First-principles data

| Formula | Symmetry | Theory | Result |
|---|---|---|---|
| C10H12F6NO2P | P-1 | r2SCAN+rVV10 | average electron effective mass 5.00 m_e |
| GaRuSbO6 | P42nm | DFT-r2SCAN | Ru spin moment magnitude (with SOC) 1.13 Bohr magnetons |